Simulation summary

When HfTiCN [P3m1] is calculated with PET-OMAD-S (machine-learned potential), the volume is 10.8 Å3/atom.
When LiZrAu2 [Fm-3m] (at 2 GPa) is calculated with LAK, the density of states within about 0.2 eV of the Fermi energy is 0.681 states/eV per atom and the average band velocity magnitude at E_F is 5.096 10⁵ m/s.
As measured, SrMg2Sb2 (P-3m1) has a density of 4.2 g/cm³ (Al2CaSi2 type, X-ray density) and a = 4.7, c = 7.83 Å (Al2CaSi2 type, X-ray diffraction). We ran r2SCAN on SrMg2Sb2 [P-3m1] and found that its crystallographic density D_x is 4.145 g/cc, its average nearest-neighbor distance ⟨d_NN⟩ is 2.978 Å, its lattice parameter a is 4.724 Å, its unit-cell edge length c is 7.872 Å and its ⟨d⟩ from the Mg site to its 4 NNs is 2.881 Å.
When a nanosheet of CuMgO2 (on the lattice of SnMgO2) is calculated with PBE, the density of states within about 0.2 eV of the Fermi energy is 0.561 states/eV per atom, the spin polarisation near the Fermi level is -89.79 % and the highest spin magnetic moment among all atomic sites is 0.538 Bohr magnetons.